thermal-mode ALD of Ti5Si3, step 1 TiF4, step 2 SiH3CH3, on the Ti5Si3(0001) growth surface with both Si and Ti in the terminating layer (doses: 10 Pa for 2 s then 100 Pa for 10 s, with 5 s purges) was studied in a mean-field microkinetic model on r²SCAN+rVV10//rev-vdW-DF2 (worse than guessing on published processes) (remark: this model missed its lab check; saturation is unsure, as dense layers rebuild the surface; no growth of Ti5Si3, with solid TiF3 favoured; that may be false, as this functional puts deposition too far uphill), where its net Si loading per cycle at T = 100 °C equals 0.00 atoms/nm² and its net Ti loading per cycle at T = 100 °C equals 0.00 atoms/nm².